Computed values

a-SiO2 (4.1 OH/nm²), trimethoxy(phenyl)silane adsorbed, 1.45 nm² cell by transition-state theory on optB88-vdW//r²SCAN+rVV10 (remark: not checked against measurements; one patch of a glass that a learned potential made; the slab has a lower form) => Arrhenius activation energy E_a,des for desorption of the intact molecule, T = 250 °C 1.66 eV, log10 of the rate constant for non-dissociative desorption in s⁻¹ at 150 °C 0.3, log10 of the rate constant for non-dissociative desorption in s⁻¹ at 250 °C 4.1, log10 of the rate constant for non-dissociative desorption in s⁻¹ at 350 °C 6.6, log10 of the rate constant for non-dissociative desorption in s⁻¹ at 450 °C 8.4